sinoite (disilicon dinitride oxide), defect pair of fluorine at the oxygen position and fluorine at the oxygen position, charge -1, spin 1/2, about Cs symmetry, nucleus: O with 2 Si at 1.63 to 1.64 Å, 3.86 Å from the atom with the most spin, mean of 2 alike | DD-PBE0 on HSE06 geometries (remark: this charge is never the stable one) | isotropic ¹⁷O hyperfine constant A_iso -4.27 MHz | A_dip(¹⁷O) (A∥ = A_iso + 2A_dip) -0.26 MHz | ¹⁷O quadrupole coupling constant -5.63 MHz | Voronoi spin population of the atom 0.002 electrons